Calculated properties

BaPtSi2P in #107 / PBEsol / net moment 0.00 μB per atom
Hf3Be4C5 in #166 / PBEsol / net moment 0.00 μB per atom
MgCd3Sb4 in #7, temperature: 600, bands: hse06, carriers: holes, doping: 19 / r2SCAN's bands fitted to HSE06's (with spin-orbit coupling) / band gap of the bands used, in HSE06 with spin-orbit coupling 0.60 eV
K4Sr28Sn11Bi28 in #195 / r2SCAN+rVV10 / volume 38.5 Å³ per atom
ZnNi3O4 in #221 / r2SCAN+U / highest vibration at Γ, without the longitudinal shift 478 cm⁻¹ / share of the strongest infrared line in the strength of all 96 % / strength of the strongest infrared line 4388 km/mol per formula unit / strength per volume of all the infrared lines 61.81 km/mol per Å³ / frequency of the strongest infrared line 362 cm⁻¹
Cs2ZnPb in Cmcm / r2SCAN / Debye mean of the sound speeds 0.91 km/s / highest sound speed in any direction 2.22 km/s / lowest sound speed in any direction 0.34 km/s / acoustic impedance of a polycrystal 8.9 MRayl / least lattice thermal conductivity at 300 K by Cahill's model 0.15 W/(m K)
CaYHf2N4 in #74 / r2SCAN, for the best-conducting or the mean polarisation / energy of the lowest plasmon for the best-conducting or the mean polarisation 1.85 eV
Li2BeBCN in #187 / r2SCAN / net moment 0.00 μB per atom